Simulation summary

r2SCAN gives KCu3P3O8F6 in No. 15 an electron effective mass of 38.00 m_0.